* NbTe (space group P63/mmc): DFT (PBEsol) softest optical mode frequency at q = 0 (negative if unstable) 129.3 1/cm